Simulation summary

When Hg5Se2Te3 (C2) (+1.5% biaxial strain parallel to (001)) is calculated with PBE, the d_max from Hg to its first coordination shell is 2.901 Å and the lattice strain perpendicular to the (001) planes is -1.784 %.